DFT results

We ran DFT (r2SCAN) on monoclinic Ca₅As₄P₄ [C2/m, No. 12] and found that its m*_DOS (electrons) is 1.1 m0, its effective DOS N_c (T = 300 K) is 3e+19 cm⁻³, its CB1–CB2 separation is 0.31 eV, its hole mass is 0.70 m0, its density of states effective mass of holes is 1.3 m0 and its effective valence band density of states (300 K) is 3.7e+19 cm⁻³. When Ca2ScNbO6 [C2/m] is calculated with DFT (r2SCAN), the m*_DOS (electrons) is 1.2 m0, the effective DOS N_c (T = 300 K) is 3.4e+19 cm⁻³, the CB1–CB2 separation is 0.20 eV, the hole mass is 2.3 m0, the density of states effective mass of holes is 4.1 m0 and the effective valence band density of states (300 K) is 2.1e+20 cm⁻³. We ran r2SCAN+rVV10 on tetragonal SrLa₂Se₄ [I-42d, No. 122] and found that its m*_DOS (electrons) is 0.75 m0, its effective DOS N_c (T = 300 K) is 1.6e+19 cm⁻³, its CB1–CB2 separation is 0.01 eV, its hole mass is 0.90 m0, its density of states effective mass of holes is 3.4 m0 and its effective valence band density of states (300 K) is 1.6e+20 cm⁻³. We ran DFT (r2SCAN) on chekhovichite (Bi₂Te₂O₅(TeO₃)₂) and found that its m*_DOS (electrons) is 2.4 m0, its effective DOS N_c (T = 300 K) is 9.4e+19 cm⁻³, its CB1–CB2 separation is 0.00 eV, its hole mass is 5.9 m0, its density of states effective mass of holes is 5.6 m0 and its effective valence band density of states (300 K) is 3.3e+20 cm⁻³. When C13H9N5O2 [P-1] is calculated with r2SCAN+rVV10, the m*_DOS (electrons) is 4.9 m0, the effective DOS N_c (T = 300 K) is 2.8e+20 cm⁻³, the CB1–CB2 separation is 0.03 eV, the hole mass is 3.9 m0, the density of states effective mass of holes is 7.6 m0 and the effective valence band density of states (300 K) is 5.3e+20 cm⁻³. When SeS [Fddd] is calculated with r2SCAN+rVV10, the m*_DOS (electrons) is 1.4 m0, the effective DOS N_c (T = 300 K) is 4.3e+19 cm⁻³, the CB1–CB2 separation is 0.22 eV, the hole mass is 1.1 m0, the density of states effective mass of holes is 1.0 m0 and the effective valence band density of states (300 K) is 2.6e+19 cm⁻³. We ran r2SCAN+U on triclinic Ca₃Mg₂Fe(CO₃)₆ [P-1, No. 2] and found that its m*_DOS (electrons) is 7.9 m0, its effective DOS N_c (T = 300 K) is 5.5e+20 cm⁻³, its separation between the lowest conduction band and the next one of the same spin is 0.08 eV, its density of states effective mass of holes is 21 m0, its effective valence band density of states (300 K) is 2.5e+21 cm⁻³ and its spacing between the uppermost valence band and the next one of like spin is 1.19 eV. We ran r2SCAN+rVV10 on spinel Rb₂Hg(CN)₄ and found that its m*_DOS (electrons) is 13 m0, its effective DOS N_c (T = 300 K) is 1.1e+21 cm⁻³, its CB1–CB2 separation is 0.00 eV, its hole mass is 22 m0, its density of states effective mass of holes is 24 m0 and its effective valence band density of states (300 K) is 2.9e+21 cm⁻³. We ran r2SCAN+rVV10 on orthorhombic Ba₃SrBi₂S [Immm, No. 71] and found that its m*_DOS (electrons) is 0.35 m0, its effective DOS N_c (T = 300 K) is 5.3e+18 cm⁻³, its CB1–CB2 separation is 0.24 eV, its hole mass is 0.62 m0, its density of states effective mass of holes is 1.4 m0 and its effective valence band density of states (300 K) is 4.3e+19 cm⁻³. We ran DFT (r2SCAN) on Zn3Al2S6 [R3] and found that its m*_DOS (electrons) is 0.25 m0, its effective DOS N_c (T = 300 K) is 3.1e+18 cm⁻³, its CB1–CB2 separation is 0.83 eV, its hole mass is 1.4 m0, its density of states effective mass of holes is 3.7 m0 and its effective valence band density of states (300 K) is 1.8e+20 cm⁻³. We ran r2SCAN+rVV10 on triclinic C₂₂H₂₄N₄O₄Zn [P-1, No. 2] and found that its m*_DOS (electrons) is 6.8 m0, its effective DOS N_c (T = 300 K) is 4.5e+20 cm⁻³, its CB1–CB2 separation is 1.15 eV, its density of states effective mass of holes is 19 m0, its effective valence band density of states (300 K) is 2e+21 cm⁻³ and its energy separation between the two highest valence bands is 0.16 eV. We ran DFT (r2SCAN) on rhombohedral Li₄PmDy₃Se₈ [R-3m, No. 166] and found that its m*_DOS (electrons) is 0.95 m0, its effective DOS N_c (T = 300 K) is 2.3e+19 cm⁻³, its CB1–CB2 separation is 0.00 eV, its hole mass is 0.77 m0, its density of states effective mass of holes is 2.1 m0 and its effective valence band density of states (300 K) is 7.4e+19 cm⁻³. We ran r2SCAN+rVV10 on rhombohedral K₄Ce₃S₈ [R-3m, No. 166] and found that its m*_DOS (electrons) is 37 m0, its effective DOS N_c (T = 300 K) is 5.7e+21 cm⁻³, its CB1–CB2 separation is 0.00 eV, its hole mass is 3.0 m0, its density of states effective mass of holes is 7.5 m0 and its effective valence band density of states (300 K) is 5.1e+20 cm⁻³. We ran DFT (r2SCAN) on cadmium sulfite-II [P2₁/c, No. 14] and found that its m*_DOS (electrons) is 1.1 m0, its effective DOS N_c (T = 300 K) is 2.8e+19 cm⁻³, its CB1–CB2 separation is 0.22 eV, its hole mass is 3.3 m0, its density of states effective mass of holes is 3.1 m0 and its effective valence band density of states (300 K) is 1.4e+20 cm⁻³. When triclinic C₄H₁₀TeS₂Br₄ [P1, No. 1] is calculated with r2SCAN+rVV10, the m*_DOS (electrons) is 6.2 m0, the effective DOS N_c (T = 300 K) is 3.9e+20 cm⁻³, the CB1–CB2 separation is 0.04 eV, the hole mass is 5.2 m0, the density of states effective mass of holes is 8.2 m0 and the effective valence band density of states (300 K) is 5.9e+20 cm⁻³. When tetragonal Fe₂PaWO₈ [I-4m2, No. 119] is calculated with r2SCAN+U, the m*_DOS (electrons) is 6.1 m0, the effective DOS N_c (T = 300 K) is 3.8e+20 cm⁻³, the separation between the lowest conduction band and the next one of the same spin is 0.34 eV, the hole mass is 38 m0, the density of states effective mass of holes is 21 m0 and the effective valence band density of states (300 K) is 2.3e+21 cm⁻³. When triclinic C₂₀H₂₂CdN₈O₆ [P-1, No. 2] is calculated with r2SCAN+rVV10, the m*_DOS (electrons) is 5.0 m0, the effective DOS N_c (T = 300 K) is 2.8e+20 cm⁻³, the CB1–CB2 separation is 0.01 eV, the hole mass is 8.0 m0, the density of states effective mass of holes is 6.9 m0 and the effective valence band density of states (300 K) is 4.6e+20 cm⁻³. When half-Heusler DyNiSb is calculated with DFT (r2SCAN), the m*_DOS (electrons) is 2.8 m0, the effective DOS N_c (T = 300 K) is 1.2e+20 cm⁻³, the CB1–CB2 separation is 2.31 eV, the hole mass is 0.32 m0, the density of states effective mass of holes is 1.0 m0 and the effective valence band density of states (300 K) is 2.5e+19 cm⁻³. When monoclinic Na₃Pu₂SbSe₆ [C2/m, No. 12] is calculated with r2SCAN+rVV10, the m*_DOS (electrons) is 11 m0, the effective DOS N_c (T = 300 K) is 8.6e+20 cm⁻³, the separation between the lowest conduction band and the next one of the same spin is 0.00 eV, the opposite-spin CB edge relative to the overall CB minimum is 1.03 eV, the hole mass is 3.8 m0 and the density of states effective mass of holes is 2.5 m0. We ran DFT (r2SCAN) on orthorhombic CuCdPdO₄ [Imma, No. 74] and found that its m*_DOS (electrons) is 0.46 m0, its effective DOS N_c (T = 300 K) is 7.8e+18 cm⁻³, its separation between the lowest conduction band and the next one of the same spin is 0.26 eV, its hole mass is 5.8 m0, its density of states effective mass of holes is 7.8 m0 and its effective valence band density of states (300 K) is 5.4e+20 cm⁻³. When K4OBr2 [I4/mmm] is calculated with r2SCAN+rVV10, the m*_DOS (electrons) is 0.42 m0, the effective DOS N_c (T = 300 K) is 6.8e+18 cm⁻³, the CB1–CB2 separation is 1.70 eV, the hole mass is 1.8 m0, the density of states effective mass of holes is 6.4 m0 and the effective valence band density of states (300 K) is 4.1e+20 cm⁻³. We ran r2SCAN+rVV10 on triclinic Rb₂SnTe₂Se [P-1, No. 2] and found that its m*_DOS (electrons) is 2.1 m0, its effective DOS N_c (T = 300 K) is 7.6e+19 cm⁻³, its CB1–CB2 separation is 0.15 eV, its hole mass is 3.0 m0, its density of states effective mass of holes is 5.1 m0 and its effective valence band density of states (300 K) is 2.9e+20 cm⁻³. When Rb2Cd2PdBr8 [C2/m] is calculated with r2SCAN+rVV10, the m*_DOS (electrons) is 7.8 m0, the effective DOS N_c (T = 300 K) is 5.5e+20 cm⁻³, the CB1–CB2 separation is 1.57 eV, the hole mass is 5.1 m0, the density of states effective mass of holes is 9.3 m0 and the effective valence band density of states (300 K) is 7.2e+20 cm⁻³. When monoclinic Ho₄N₂S₃ [C2/m, No. 12] is calculated with DFT (r2SCAN), the m*_DOS (electrons) is 2.1 m0, the effective DOS N_c (T = 300 K) is 7.6e+19 cm⁻³, the CB1–CB2 separation is 1.11 eV, the hole mass is 0.73 m0, the density of states effective mass of holes is 1.0 m0 and the effective valence band density of states (300 K) is 2.7e+19 cm⁻³. When Cs4La3ErS8 [R-3m] is calculated with r2SCAN+rVV10, the m*_DOS (electrons) is 0.85 m0, the effective DOS N_c (T = 300 K) is 2e+19 cm⁻³, the CB1–CB2 separation is 0.02 eV, the hole mass is 1.5 m0, the density of states effective mass of holes is 3.2 m0 and the effective valence band density of states (300 K) is 1.4e+20 cm⁻³. We ran DFT (r2SCAN) on rhombohedral Tl₃La(BO₃)₄ [R32, No. 155] and found that its m*_DOS (electrons) is 0.58 m0, its effective DOS N_c (T = 300 K) is 1.1e+19 cm⁻³, its CB1–CB2 separation is 1.51 eV, its hole mass is 2.9 m0, its density of states effective mass of holes is 3.3 m0 and its effective valence band density of states (300 K) is 1.5e+20 cm⁻³. We ran r2SCAN+rVV10 on trigonal Cs₃PbGe₂Br₉ [P-3m1, No. 164] and found that its m*_DOS (electrons) is 0.71 m0, its effective DOS N_c (T = 300 K) is 1.5e+19 cm⁻³, its CB1–CB2 separation is 0.00 eV, its hole mass is 0.10 m0, its density of states effective mass of holes is 0.092 m0 and its effective valence band density of states (300 K) is 7e+17 cm⁻³. We ran r2SCAN+U on trigonal NaNiInCl₆ [P-31c, No. 163] and found that its m*_DOS (electrons) is 17 m0, its effective DOS N_c (T = 300 K) is 1.8e+21 cm⁻³, its separation between the lowest conduction band and the next one of the same spin is 0.00 eV, its opposite-spin CB edge relative to the overall CB minimum is 0.60 eV, its hole mass is 6.6 m0 and its density of states effective mass of holes is 13 m0. When trigonal RbHgGaF₆ [P312, No. 149] is calculated with DFT (r2SCAN), the m*_DOS (electrons) is 0.81 m0, the effective DOS N_c (T = 300 K) is 1.8e+19 cm⁻³, the CB1–CB2 separation is 4.41 eV, the hole mass is 24 m0, the density of states effective mass of holes is 25 m0 and the effective valence band density of states (300 K) is 3.1e+21 cm⁻³. We ran DFT (r2SCAN) on rhombohedral Rb₂NiPu₃O₁₂ [R-3m, No. 166] and found that its m*_DOS (electrons) is 4.3 m0, its effective DOS N_c (T = 300 K) is 2.2e+20 cm⁻³, its separation between the lowest conduction band and the next one of the same spin is 0.02 eV, its opposite-spin CB edge relative to the overall CB minimum is 0.35 eV, its hole mass is 2.3 m0 and its density of states effective mass of holes is 1.3 m0. When monoclinic AgP₂ (silver diphosphide) [P2₁/c, No. 14] is calculated with DFT (r2SCAN), the m*_DOS (electrons) is 0.70 m0, the effective DOS N_c (T = 300 K) is 1.5e+19 cm⁻³, the CB1–CB2 separation is 0.27 eV, the hole mass is 0.36 m0, the density of states effective mass of holes is 0.50 m0 and the effective valence band density of states (300 K) is 8.8e+18 cm⁻³. When monoclinic ZnGa₂VO₆ [C2/c, No. 15] is calculated with r2SCAN+U, the m*_DOS (electrons) is 4.5 m0, the effective DOS N_c (T = 300 K) is 2.4e+20 cm⁻³, the separation between the lowest conduction band and the next one of the same spin is 0.09 eV, the opposite-spin CB edge relative to the overall CB minimum is 0.76 eV, the hole mass is 5.8 m0 and the density of states effective mass of holes is 6.3 m0.